Computed values

Within DFT-PBE, HfTiNi2Si4 (space group Pm) is found to have a mean atomic volume of 14.4 Å^3/atom.

Fe2Co2BC (space group Pm, monoclinic) (uniaxial [100] strain of +1.5%) was studied in DFT-PBEsol, where its DOS within ~0.2 eV of E_F equals 0.863 states/eV per atom, its spin polarisation in the vicinity of the Fermi level equals -55.17 %, its largest single-site spin moment (m_max) equals 1.689 μB, its strain energy per atom equals 1.058 meV/atom and its uniaxial tensile stress (negative in compression) equals 2.329 GPa.

SrSnPb2 (space group P4/mmm, tetragonal) (1 GPa) was studied in PET-MAD-S 1.6 (machine-learned potential), where its mean atomic volume equals 29.9 Å^3/atom.

As measured, unstrained SiC (6H, P63mc) has an electron mass of 0.69 m_e. 6H-SiC (space group P63mc) (+2% biaxial strain in the (0001) plane) was studied in GFN1-xTB (tight binding), where its effective mass of electrons equals 0.62 mₑ.